Relaxed structures from a DFT study of these cases:
- Ir in place of one Mo atom 0.6 Å below the Si-terminated Mo3Si(110) surface
- Ir in place of one Mo atom 1.5 Å below the Si-terminated Mo3Si(110) surface
- Ir in place of one Mo atom 2.4 Å below the Si-terminated Mo3Si(110) surface
- Ir in place of one Mo atom 4.1 Å below the Si-terminated Mo3Si(110) surface

They can include metastable forms, forms that only their symmetry keeps from distorting, and reference structures, such as a clean host or a free molecule. Many lattices were held, and may come from another functional. Learned potentials proposed many of the starting structures, and made any amorphous part.

A slab (1 Ir, 35 Mo and 16 Si atoms), relaxed in rev-vdW-DF2 with the first 16 atoms held:
52
Lattice="8.4742 0 0 -2.8247 7.9895 0 0 0 23.9" pbc="T T F"
Si 0 0 5.5
Si 4.237 0 5.5
Si -1.412 3.995 5.5
Si 2.825 3.995 5.5
Mo 6.356 1.498 6.365
Mo 0.706 2.497 6.365
Mo 0.706 5.493 6.365
Mo 3.531 6.491 6.365
Mo 2.119 0 7.23
Mo 3.531 1.997 7.23
Mo 4.943 3.995 7.23
Mo -2.119 5.992 7.23
Mo 7.768 0.499 8.095
Mo -0.706 3.495 8.095
Mo 2.119 4.494 8.095
Mo 2.119 7.49 8.095
Si 1.412 1.997 8.932
Si 5.652 1.995 8.934
Si 0.002 5.991 8.937
Si 4.237 5.992 8.932
Mo 3.517 0.515 9.837
Mo 3.549 3.482 9.822
Mo 6.337 4.502 9.837
Mo -2.098 7.475 9.837
Mo -0.702 1.993 10.655
Mo 0.708 3.994 10.668
Mo 2.12 5.99 10.668
Mo 3.536 7.987 10.655
Mo 2.118 1.5 11.558
Mo 4.946 2.494 11.559
Mo 4.941 5.492 11.558
Mo -0.696 6.484 11.56
Si 4.245 0.004 12.408
Si 8.471 0.002 12.41
Si 2.825 3.994 12.422
Si 7.06 3.986 12.408
Mo 6.414 1.457 13.246
Mo 0.611 2.542 13.265
Mo 0.808 5.42 13.28
Mo 3.457 6.565 13.265
Mo 3.51 2.009 14.132
Mo 4.925 4.01 14.132
Mo -2.078 5.962 14.111
Mo -0.665 7.962 14.111
Ir 8.009 0.329 15.011
Mo -0.799 3.529 15.071
Mo 2.208 4.431 15.102
Mo 2.056 7.567 15.071
Si 5.732 1.939 15.634
Si 1.298 2.001 15.65
Si 4.195 6.099 15.65
Si 0.101 5.921 15.656

A slab (1 Ir, 35 Mo and 16 Si atoms), relaxed in rev-vdW-DF2 with the first 16 atoms held:
52
Lattice="8.4742 0 0 -2.8247 7.9895 0 0 0 23.9" pbc="T T F"
Si 0 0 5.5
Si 4.237 0 5.5
Si -1.412 3.995 5.5
Si 2.825 3.995 5.5
Mo 6.356 1.498 6.365
Mo 0.706 2.497 6.365
Mo 0.706 5.493 6.365
Mo 3.531 6.491 6.365
Mo 2.119 0 7.23
Mo 3.531 1.997 7.23
Mo 4.943 3.995 7.23
Mo -2.119 5.992 7.23
Mo 7.768 0.499 8.095
Mo -0.706 3.495 8.095
Mo 2.119 4.494 8.095
Mo 2.119 7.49 8.095
Si 1.41 1.996 8.931
Si 5.651 1.994 8.928
Si 0.003 5.994 8.931
Si 4.236 5.995 8.928
Mo 3.51 0.511 9.835
Mo 3.546 3.477 9.83
Mo 6.34 4.513 9.83
Mo -2.098 7.478 9.835
Mo 6.356 0 10.673
Mo 7.764 2.001 10.662
Mo 0.706 3.995 10.671
Mo 2.123 5.989 10.662
Mo 4.95 2.477 11.532
Mo 4.937 5.512 11.532
Mo 2.112 1.503 11.562
Mo -0.7 6.487 11.562
Si 8.465 0.005 12.404
Si 2.831 3.989 12.402
Si 7.056 4.001 12.401
Si 1.421 7.984 12.404
Mo 6.432 1.435 13.282
Mo 0.61 2.556 13.276
Mo 0.802 5.433 13.276
Mo 3.454 6.555 13.283
Ir 4.943 3.994 14.037
Mo 2.118 0 14.103
Mo 3.471 1.973 14.11
Mo -2.058 6.016 14.11
Mo 7.871 0.396 15.071
Mo -0.794 3.551 15.062
Mo 2.207 4.439 15.062
Mo 2.016 7.594 15.071
Si 5.708 1.989 15.639
Si 4.179 6.001 15.639
Si 1.317 2.047 15.662
Si 0.095 5.943 15.661

A slab (1 Ir, 35 Mo and 16 Si atoms), relaxed in rev-vdW-DF2 with the first 16 atoms held:
52
Lattice="8.4742 0 0 -2.8247 7.9895 0 0 0 23.9" pbc="T T F"
Si 0 0 5.5
Si 4.237 0 5.5
Si -1.412 3.995 5.5
Si 2.825 3.995 5.5
Mo 6.356 1.498 6.365
Mo 0.706 2.497 6.365
Mo 0.706 5.493 6.365
Mo 3.531 6.491 6.365
Mo 2.119 0 7.23
Mo 3.531 1.997 7.23
Mo 4.943 3.995 7.23
Mo -2.119 5.992 7.23
Mo 7.768 0.499 8.095
Mo -0.706 3.495 8.095
Mo 2.119 4.494 8.095
Mo 2.119 7.49 8.095
Si 1.412 1.995 8.934
Si 5.653 1.995 8.926
Si 0.007 5.987 8.931
Si 4.239 5.993 8.934
Mo 3.513 0.51 9.83
Mo 3.544 3.486 9.827
Mo 6.34 4.508 9.83
Mo -2.093 7.473 9.829
Mo -0.702 1.999 10.651
Mo 0.716 3.992 10.665
Mo 2.125 5.984 10.665
Mo 3.531 7.985 10.65
Mo 4.935 2.503 11.522
Mo 2.121 1.486 11.556
Mo 4.955 5.495 11.556
Mo -0.698 6.486 11.553
Si 8.456 0.013 12.431
Si -1.388 3.99 12.405
Si 2.84 3.984 12.419
Si 1.425 7.969 12.405
Ir 6.481 1.41 13.237
Mo 0.64 2.532 13.281
Mo 0.809 5.42 13.26
Mo 3.476 6.542 13.281
Mo 3.556 1.97 14.104
Mo 4.978 3.981 14.104
Mo -2.093 5.981 14.102
Mo -0.687 7.969 14.102
Mo 7.984 0.347 15.123
Mo -0.753 3.54 15.066
Mo 2.237 4.411 15.065
Mo 2.062 7.519 15.066
Si 5.801 1.89 15.561
Si 0.112 5.913 15.644
Si 1.393 2.021 15.667
Si 4.209 6.003 15.667

A slab (1 Ir, 35 Mo and 16 Si atoms), relaxed in rev-vdW-DF2 with the first 16 atoms held:
52
Lattice="8.4742 0 0 -2.8247 7.9895 0 0 0 23.9" pbc="T T F"
Si 0 0 5.5
Si 4.237 0 5.5
Si -1.412 3.995 5.5
Si 2.825 3.995 5.5
Mo 6.356 1.498 6.365
Mo 0.706 2.497 6.365
Mo 0.706 5.493 6.365
Mo 3.531 6.491 6.365
Mo 2.119 0 7.23
Mo 3.531 1.997 7.23
Mo 4.943 3.995 7.23
Mo -2.119 5.992 7.23
Mo 7.768 0.499 8.095
Mo -0.706 3.495 8.095
Mo 2.119 4.494 8.095
Mo 2.119 7.49 8.095
Si 1.41 1.994 8.93
Si 5.658 1.991 8.921
Si 0.003 5.99 8.938
Si 4.239 5.995 8.93
Mo 3.516 0.515 9.828
Mo 3.521 3.502 9.805
Mo 6.336 4.502 9.828
Mo -2.098 7.476 9.836
Mo -0.689 1.989 10.666
Mo 0.711 3.993 10.674
Mo 2.122 5.988 10.674
Mo 3.544 7.976 10.666
Mo 2.119 1.51 11.55
Ir 4.991 2.462 11.539
Mo 4.932 5.488 11.55
Mo -0.693 6.482 11.551
Si 4.236 0.002 12.407
Si 2.833 3.988 12.424
Si 7.059 3.994 12.408
Si -2.8 7.972 12.408
Mo 6.494 1.4 13.314
Mo 0.621 2.552 13.273
Mo 0.796 5.429 13.272
Mo 3.45 6.553 13.273
Mo 3.54 1.995 14.108
Mo 4.948 3.987 14.108
Mo -2.106 5.986 14.115
Mo -0.697 7.98 14.115
Mo 7.861 0.434 15.116
Mo -0.772 3.538 15.073
Mo 2.189 4.444 15.079
Mo 2.056 7.538 15.073
Si 1.364 2.041 15.643
Si 0.073 5.941 15.649
Si 4.18 6.024 15.643
Si 5.713 1.952 15.658
